compound & system & theory & remark & result \\
\hline
bare Mo(110) & ordered monolayer of the amine C8H19N (R-NH2 → RNH2*, R = octyl), 4.77 molecules per nm², 1 per cell & optB88-vdW on rev-vdW-DF2 geometries & this kind of calculation missed its lab check; such changes were mostly too negative; noisy by about 0.05 eV & work function change upon coating -2.71 eV \\
pristine Cu(111) & ordered monolayer of the amine C6H7N (R-NH2 → RNH2*, R = phenyl), grafting density 4.55 molecules/nm², 2 per simulation cell & BEEF-vdW on rev-vdW-DF2 geometries & this kind of calculation missed its lab check; such changes were mostly too negative; not every molecule is bonded to the surface & work function change upon coating -1.33 eV \\
bare Co(0001) & ordered monolayer of the carboxylic acid C12H24O2 (R-COOH → RCOO* + ½ H2, R = undecyl), 5.44 molecules per nm², 2 per cell & rev-vdW-DF2 & this kind of calculation missed its lab check; such changes were mostly too negative & work function change upon coating -1.62 eV \\
pristine Au(111) & ordered monolayer of the phosphonic acid C18H39O3P (R-PO(OH)2 → RPO3H* + ½ H2, R = octadecyl), grafting density 3.43 molecules/nm², 1 per simulation cell & r2SCAN+rVV10 on rev-vdW-DF2 geometries & this kind of calculation missed its lab check; such changes were mostly too negative; without the herringbone reconstruction & work function change upon coating -0.69 eV \\
bare W(110) & ordered monolayer of the alkyne C12H5F17 (R-C≡CH → RCC* + ½ H2, R = 1H,1H,2H,2H-perfluorodecyl), 2.83 molecules per nm², 1 per cell & optB88-vdW on rev-vdW-DF2 geometries & this kind of calculation missed its lab check; such changes were mostly too negative; noisy by about 0.05 eV & work function change upon coating 0.39 eV \\
bare α-Al2O3(0001) & ordered monolayer of the phosphonic acid C8H19O3P (R-PO(OH)2 → RPO3H* + H*, R = octyl, H* on a surface anion), 5.11 molecules per nm², 1 per cell & optB88-vdW on rev-vdW-DF2 geometries & this kind of calculation missed its lab check; such changes were mostly too negative; protons moved, so the layer isn't quite the equation's product; includes a rearrangement of the surface & ΔWF upon coating (vacuum-level offset, band bending not included) -0.21 eV \\
pristine Ru(0001) & ordered monolayer of the phosphonic acid C12H27O3P (R-PO(OH)2 → RPO3* + H2, R = dodecyl), grafting density 3.17 molecules/nm², 1 per simulation cell & optB88-vdW on rev-vdW-DF2 geometries & this kind of calculation missed its lab check; such changes were mostly too negative; noisy by about 0.05 eV & work function change upon coating -0.92 eV \\
clean monoclinic HfO$_2$(-111) & ordered monolayer of the sulfonic acid C4H10O3S (R-SO3H → RSO3* + H*, R = butyl, H* on a surface anion), grafting density 2.29 molecules/nm², 1 per simulation cell & r2SCAN+rVV10 on rev-vdW-DF2 geometries & this kind of calculation missed its lab check; such changes were mostly too negative & ΔWF upon coating (vacuum-level offset, band bending not included) -1.32 eV \\